Computed values

With hybrid DFT (HSE06), we obtain for Zn2PbMnO6 in R3 a magnetic moment of 0.3 μB per atom.

With PET-OMat-S (machine-learned potential), we obtain for Al2GeTe in I-42d, No. 122 an elastic constant C44 of 33.66 GPa, a Poisson's ratio (Hill average) of 0.261, a longitudinal speed of sound in a polycrystal of 4.626 km/s, a transverse speed of sound in a polycrystal of 2.630 km/s and an elastic Debye temperature of 288.5 K.

With DFT (r2SCAN), we obtain for CoRh4V4 in I4/mmm, No. 139 a lattice constant a of 8.033 Å and a lattice constant c of 3.653 Å.

With DFT (r2SCAN), we obtain for neutral interstitial oxygen in GeNi3Pd3Si5 in P4mm, No. 99 (48-atom cell) a largest shift of a host atom of 0.520 Å.

Calculations on the (100) surface of Co2Zn2Ga in P4/mbm (8.8 Å film) with AM05 yield a magnetic moment of 0.2 μB per atom.

With DFT (r2SCAN), we obtain for a neutral Hg-on-Cd antisite (site 7 of 7) in Cd7HgS8 in P3m1 (48-atom cell, from the pure elements) a formation energy of 1.2 eV.

With r2SCAN+D3(BJ), we obtain for O6Ra2SbSc in Fm-3m, No. 225 a mean electronic relative permittivity of 4.303, a long-wavelength refractive index (mean over directions) of 2.074 and a birefringence (extraordinary less ordinary index) of 0.000.

With DFT (PBEsol), we obtain for NiRh3 in Pmmm, No. 47 a bulk modulus of 279 GPa.

With hybrid DFT (HSE06), we obtain for RhRu5 in R32, No. 155 a calculated band gap of 0.0 eV.

Calculations on Zn substituting for Cu (site 2 of 3) in Cu2O3 in Cmmm (1 in 12) with DFT (PBEsol) yield a density of states within about 0.4 eV of the Fermi level of 0.647 states/eV per atom, a spin polarisation near the Fermi level of -2.62 %, a net spin moment of the cell of 1.982 μB and a largest spin moment on one atom of 0.137 μB.

Calculations on an indium dopant on a zinc site in Mn2NRuZn in P4/mmm, No. 123 (1 in 8) with HISS yield a net spin moment of the cell of 4.163 μB and a largest spin moment on one atom of 3.542 μB.

Calculations on Co3Ta in I4/mmm, No. 139 with r2SCAN+rVV10 yield a density of states within about 0.4 eV of the Fermi level of 1.045 states/eV per atom.

Calculations on Au2NiZn3 in P4/mmm, No. 123 with hybrid DFT (HSE06) yield a volume of 15 Å³ per atom.

Calculations on AlMgPt2 (100) in I4/mmm, No. 139 (6.1 Å film) with DFT (PBEsol) yield a density of states within about 0.2 eV of the Fermi level of 0.444 states/eV per atom.

With DFT (PBEsol), we obtain for a neutral zinc vacancy (6-fold site) in MgO8Sn2Zn3 in C2/m, No. 12 (28-atom cell, from the pure elements) a formation energy of 5.6 eV.

Calculations on FeNS in Pmn21, No. 31 with HSE03 yield a volume of 10 Å³ per atom.